crystal  system  theory  remark  strongest-binding-site segregation energy, relative to the most stable site in bulk Ir (negative if bound) [eV]
Mo at the Σ5 (310)[001] symmetric tilt grain boundary in fcc Ir  1.07 solute atoms per nm²  PBEsol  the same calculation in r2SCAN missed its lab check  -0.27